ZrPtSSe₃ in No. 156 (biaxially strained by +1.5% in the (0001) plane) was studied in HISS+SOC, where its calculated Eg^dir equals 1.387 eV.